{"formula": "GaMe3 adsorbed on hydroxylated wurtzite ZnO(10-10), with 3.0 terminal OH, 3.0 bridging OH and 3.0 H2O per nm²", "case": "adsorbed without dissociation, 0.75/nm²", "xc": "r²SCAN+rVV10", "remark": "a bond of the surface opens", "shortest bond from adsorbate Ga to surface O [Å]": 2.03, "largest change in Ga-C bond length on adsorption [Å]": 0.046}